LAK on r2SCAN geometries gives an H atom (neighbours In at 1.78 Å (which has 3 O); nearest O at 2.73 and 2.77 Å) at an O vacancy holding one H (charge 0; as H on metal; the missing O was bonded to 4 In; nearest metals In at 2.1 Å, In at 2.2 Å, In at 2.6 Å, In at 2.7 Å and Ga at 3.6 Å) in InGaZnO4 in a low-density amorphous state at 5.53 g/cm³ (remark: not checked against measurements; a learned potential made the glass; this form is never the stable one in HSE06) a one-third of the trace of the ¹H hyperfine tensor of 62.9 MHz, a principal value of A(¹H) with the smallest magnitude of 61.5 MHz, an intermediate-magnitude principal value of the ¹H hyperfine tensor of 62.4 MHz and a principal value of A(¹H) with the largest magnitude of 64.8 MHz.
HSE06 on r2SCAN geometries gives an H atom (neighbours Zn at 1.70 Å (which has 4 O), Ga at 1.96 Å (4 O); nearest O at 2.15 and 2.32 Å) at interstitial H (charge 0; as H on metal; nearest metals Zn at 1.7 Å, Ga at 2.0 Å, Zn at 2.3 Å, Ga at 2.5 Å and Ga at 3.4 Å) in a-InGaZnO (In:Ga:Zn = 1:1:2) (remark: a learned potential made the glass; the structure isn't a minimum in HSE06; this form is never the stable one in HSE06) a one-third of the trace of the ¹H hyperfine tensor of 839 MHz, a principal value of A(¹H) with the smallest magnitude of 836 MHz, an intermediate-magnitude principal value of the ¹H hyperfine tensor of 839 MHz and a principal value of A(¹H) with the largest magnitude of 843 MHz.
HSE06 on r2SCAN geometries gives an H atom (neighbours Ga at 1.55 Å (which has 3 O); nearest O at 2.71 and 2.76 Å) at an O vacancy holding one H (charge 0; as H on metal; the missing O was bonded to 3 Ga; nearest metals Ga at 1.9 Å, Ga at 1.9 Å, Ga at 2.0 Å, Ga at 3.6 Å and Zn at 3.7 Å) in a-GaZnO (Ga:Zn = 5:1) (remark: not checked against measurements; a learned potential made the glass; this form is never the stable one in HSE06) a one-third of the trace of the ¹H hyperfine tensor of 92 MHz, a principal value of A(¹H) with the smallest magnitude of 87.0 MHz, an intermediate-magnitude principal value of the ¹H hyperfine tensor of 88.0 MHz and a principal value of A(¹H) with the largest magnitude of 103 MHz.
LAK on r2SCAN geometries predicts that an H atom (neighbours Zn at 1.68 Å (which has 3 O), Zn at 1.70 Å (3 O); nearest O at 2.22 and 2.37 Å; H at 2.27 Å) at an O vacancy holding two H (charge +1; as two H on metals; the missing O was bonded to 1 In and 3 Zn; nearest metals Zn at 1.8 Å, Zn at 1.9 Å, Zn at 2.1 Å, In at 2.6 Å and Ga at 3.2 Å) in a-InGaZnO (In:Ga:Zn = 1:1:4) (remark: a learned potential made the glass; this form is never the stable one in HSE06) has a one-third of the trace of the ¹H hyperfine tensor of 543 MHz, a principal value of A(¹H) with the smallest magnitude of 541 MHz, an intermediate-magnitude principal value of the ¹H hyperfine tensor of 544 MHz and a principal value of A(¹H) with the largest magnitude of 545 MHz.